HISS + transition-state theory with a kT/h prefactor predicts that a Si dangling bond, Si_3 backbonds, near the SiO2/Si0.75Ge0.25(001) interface with Si0.75Ge0.25 pseudomorphic to Si (0.8 Å into the Si0.75Ge0.25 from interface 2, total charge 0, reaction: Si• + H2O → Si-OH + H) (remark: one path at one site in one model; the bonds that change differ from those named; the released atom ends up bonded, not free; not checked against measurements) has a log10(k_reverse [s⁻¹]) at 125 °C, incl. ZPE of 0.1 and a log10(k_reverse [s⁻¹]) at 400 °C, incl. ZPE of 5.5. HISS + transition-state theory with a kT/h prefactor gives the •Si≡Si3 defect near the SiO2/Si(001) interface (0.7 Å into the Si from interface 2, total charge +1, reaction: Si-H + H in a bond of the channel → bare Si + H2) (remark: one path at one site in one model; an end point may not be fully relaxed; the same calculation in HSE06 missed its lab check) a log10(k_reverse [s⁻¹]) at 125 °C, incl. ZPE of 8.7 and a log10(k_reverse [s⁻¹]) at 400 °C, incl. ZPE of 10.7. HSE06 + transition-state theory with a kT/h prefactor gives a regular near-interface C-C bond in SiO2/polar-face 4H-SiC (model 4) (1.1 Å into the 4H-SiC from interface 1, the Si face, (0001), of 4H-SiC against SiO2, total charge +1, reaction: among the atoms of C-H-C, a step that breaks C-H and forms C-C and O-H) (remark: one path at one site in one model; a more direct path may be much lower; the products have a lower arrangement; not checked against measurements) a log10(k_reverse [s⁻¹]) at 125 °C, incl. ZPE of -3.2 and a log10(k_reverse [s⁻¹]) at 400 °C, incl. ZPE of 3.6.